amorphous SiO2 with 1.4 free OH per nm², etch step (*O)2SiF2 + HF(g) + H2O(g) → (*O)SiF3 + *OH + H2O(g) (HF breaking the Si-O back bond, with H2O as the proton's relay; once the site has reacted with 1 HF), at the Si that starts bonded to F at 1.58, F at 1.58, O at 1.59 and O at 1.61 Å, whose 1.61 Å bond breaks, 1.45 nm² cell by transition-state theory on rev-vdW-DF2//r2SCAN+rVV10 (remark: r2SCAN+rVV10 missed its lab check on barriers; one patch of a glass that a learned potential made; one site of one small amorphous model; the surface is metastable, as it has a lower form) -> log10 of the rate constant of crossing the barrier in s⁻¹ (from the adsorbed state, 25 °C) -5.6, log10 of the rate constant of crossing the barrier in s⁻¹ (from the adsorbed state, 250 °C) 1.5, log10 of the rate constant of crossing the barrier in s⁻¹ (from the adsorbed state, 600 °C) 5.2
β-Si$_3$N$_4$(0001) with a mixed termination of 6.0 NH$_2$ nm⁻² and 6.0 NH nm⁻², etch step (*N)2(*NH)Ge(NH2) + HCl(g) → (*N)2(*NH)GeCl + NH3(g) (HCl replacing NH2; Ge in place of the reacting Si atom), 1.50 nm² surface cell by transition-state theory on HSE06-D3(BJ)//r2SCAN+rVV10 with a ωB97M-V cluster correction (remark: r2SCAN+rVV10 missed its lab check on barriers; a higher saddle may lie on the way; a proton is already shared or passed in the adsorbed state; the saddle covers only a later part of the step) -> log10 of the rate constant of crossing the barrier in s⁻¹ (from the adsorbed state, 25 °C) -9.7, log10 of the rate constant of crossing the barrier in s⁻¹ (from the adsorbed state, 250 °C) 0.1, log10 of the rate constant of crossing the barrier in s⁻¹ (from the adsorbed state, 600 °C) 5.3